Simulation summary

LaCoGa6 in P4/mmm, No. 123 by r²SCAN -> density of states within about 0.4 eV of the Fermi level 0.396 states/eV per atom
Ta7VCr2Mn2 in I4mm by GGA-PBEsol -> volume 15.0 Å³/atom
Li2Nb2Se3S in P3m1, No. 156, W on the Nb site (next to 3 S and 3 Se), substituted fraction x = 1/8 by rev-vdW-DF2 -> calculated widest gap near the Fermi level 0.502 eV, calculated gap between filled and empty levels 0.000 eV
Zr8NO3 in C2/m, neutral Zr vacancy (site 2 of 3), 36-atom cell by GGA-PBEsol -> density of states within about 0.4 eV of the Fermi level 0.593 states/eV per atom